{"compound": "Co2Fe3Ni", "space_group": "Cmmm, no. 65", "system": "(010) slab, t_film = 11.7 Å", "method": "RPBE", "WF [eV]": 4.25}
{"compound": "PdPtSi2", "space_group": "Pmn21, no. 31", "system": "(100) slab, t_film = 7.2 Å", "method": "PBE", "WF [eV]": 4.78}
{"compound": "CoFe", "space_group": "Pm-3m, no. 221", "system": "(110) slab, t_film = 3.9 Å", "method": "PBEsol", "remark": "doubtful: the cells may differ in a second way, such as a distortion that only some of them made, so their differences needn't come from the stated change", "WF [eV]": 4.98}
{"compound": "Pt3Au2Cu", "system": "(100) film, about 9 Å thick (on the ordered crystal's own axes), with In for the outermost Au", "method": "revPBE", "WF [eV]": 4.20}
{"compound": "Fe6Ge6Nb", "space_group": "P6/mmm, no. 191", "system": "(10-11) slab, t_film = 7.7 Å", "method": "PBE", "WF [eV]": 4.52}
{"compound": "NiPdSi2", "space_group": "Pmn21, no. 31", "system": "(100) slab, t_film = 3.4 Å", "method": "PBE", "WF [eV]": 4.67}
{"compound": "GaS8W4", "space_group": "F-43m, no. 216", "system": "(001) slab, t_film = 9.8 Å", "method": "PBE", "WF [eV]": 4.60}
{"compound": "SnGeSe4", "space_group": "P2/m", "system": "sheet, 3 layers", "method": "LDA", "remark": "doubtful", "WF [eV]": 5.99}
{"compound": "PbSiGe2", "space_group": "R3m", "system": "(11-20) surface, 6.3 Å film", "method": "PBEsol", "WF [eV]": 4.75}
{"compound": "TiZrNTe2", "space_group": "R3m", "system": "sheet, 1 layer", "method": "PBE+D3(BJ)", "remark": "doubtful", "WF [eV]": 4.38}
{"compound": "CaGa2", "space_group": "P63/mmc, no. 194", "system": "(10-10) slab, t_film = 7.8 Å", "method": "LDA", "WF [eV]": 4.60}
{"compound": "NbPdS6Ta", "system": "two-dimensional (2D) nanosheet", "method": "PBE", "WF [eV]": 5.60}
{"compound": "Cu3Au-type Pt3V", "system": "(111) slab, t_film = 9.0 Å", "method": "r²SCAN", "remark": "doubtful", "WF [eV]": 5.24}
{"compound": "SrCa5", "space_group": "C2/m", "system": "(100) surface, 13.0 Å film", "method": "PBE", "WF [eV]": 2.88}
{"compound": "Pd7Se2", "space_group": "P21/c, no. 14", "system": "(010) slab, t_film = 8.0 Å", "method": "PBEsol", "WF [eV]": 5.00}
{"compound": "Ru", "system": "(0001)-oriented film, thickness ≈ 13 Å, Pd substituted for the outermost Ru", "method": "LDA", "WF [eV]": 5.42}
{"compound": "Li3Mg2", "space_group": "C2/m, no. 12", "system": "(100) slab, t_film = 14.4 Å", "method": "PBE+D3(BJ)", "WF [eV]": 3.63}
{"compound": "ordered LaCI0.5Br0.5", "system": "two-dimensional (2D) nanosheet", "method": "LDA", "remark": "doubtful", "WF [eV]": 5.26}
{"compound": "Al2CuIr", "space_group": "Cmme, no. 67", "system": "(110) slab, t_film = 6.5 Å", "method": "r2SCAN+SOC", "WF [eV]": 4.81}
{"compound": "CNb2", "space_group": "P-3m1, no. 164", "system": "(10-10) slab, t_film = 10.9 Å", "method": "PBEsol", "WF [eV]": 3.24}
{"compound": "AgCoGe2La", "space_group": "I-4m2, no. 119", "system": "(100) slab, t_film = 4.2 Å", "method": "PBEsol", "WF [eV]": 3.94}
{"compound": "CNNbZr", "space_group": "P3m1, no. 156", "system": "(11-20) slab, t_film = 7.8 Å", "method": "PBE", "WF [eV]": 2.98}
{"compound": "awaruite (FeNi3)", "system": "(111) slab, t_film = 8.2 Å", "method": "revPBE", "WF [eV]": 4.86}
{"compound": "Si2CGe", "space_group": "R3m", "system": "(11-20) surface, 5.1 Å film", "method": "PBEsol", "WF [eV]": 4.79}
{"compound": "AgMg", "space_group": "Pm-3m, no. 221", "system": "(110) slab, t_film = 11.4 Å", "method": "LDA", "WF [eV]": 4.27}
{"compound": "Cr2N2NbW", "space_group": "P4/nmm, no. 129", "system": "(100) slab, t_film = 6.0 Å", "method": "PBE", "remark": "doubtful", "WF [eV]": 4.20}
{"compound": "half-Heusler BiLuPt", "space_group": "F-43m, no. 216", "system": "(110) slab, t_film = 4.7 Å", "method": "optB88-vdW", "WF [eV]": 3.77}
{"compound": "TiNiCu", "space_group": "I4mm", "system": "(110) surface, 6.6 Å film", "method": "PBE", "WF [eV]": 4.46}
{"compound": "orthorhombic As", "system": "two-dimensional (2D) nanosheet, 3 monolayers", "experiment": "As (R-3m): work function = 3.75 eV (flagged relatively uncertain, photoemission)", "method": "PBEsol+D3(BJ)", "WF [eV]": 4.37}
{"compound": "As2B3Sb", "space_group": "P3m1, no. 156", "system": "(11-20) slab, t_film = 5.2 Å", "method": "revTPSS", "WF [eV]": 5.20}
{"compound": "S6VY", "space_group": "Pm, no. 6", "system": "two-dimensional (2D) nanosheet, 2 monolayers", "method": "rVV10", "remark": "doubtful", "WF [eV]": 5.96}
{"compound": "Al3Cu", "space_group": "P4/mmm, no. 123", "system": "(110) slab, t_film = 7.9 Å", "method": "PBE", "WF [eV]": 4.41}